r²SCAN + SOC gives electrons in Ca4SbPO (I4mm) a Seebeck coefficient S at T = 600 K and doping concentration 1e+18 cm⁻³ of -459 μV/K, a Seebeck coefficient S at T = 600 K and doping concentration 1e+19 cm⁻³ of -265 μV/K and a Seebeck coefficient S at T = 600 K and doping concentration 1e+20 cm⁻³ of -107 μV/K. r²SCAN+rVV10 predicts that ZnBeTe2 (Cm) has a lattice vibrational free energy at 50 K of 36 meV per atom, a lattice vibrational free energy at 100 K of 32 meV per atom, a lattice vibrational free energy at 200 K of 12 meV per atom, a lattice vibrational free energy at 298 K of -18 meV per atom, a lattice vibrational free energy at 600 K of -152 meV per atom and a lattice vibrational free energy at 1000 K of -387 meV per atom. r²SCAN predicts that Sr3Ga3Ge2TaO14 (P321) has a frequency of the strongest IR mode of 605 1/cm, a maximum IR mode intensity of 1871 km/mol, a total IR intensity of 15450 km/mol and a highest infrared-active longitudinal optical mode frequency of 833 1/cm. r²SCAN + SOC predicts that valence-band holes in MgZn2WN4 (I-42m) has a peak τ-scaled power factor σS²/τ at room temperature of 20 ×10¹⁰ W/(m K² s), a peak τ-scaled power factor σS²/τ at 600 K of 52 ×10¹⁰ W/(m K² s) and a peak τ-scaled power factor σS²/τ at 900 K of 74 ×10¹⁰ W/(m K² s).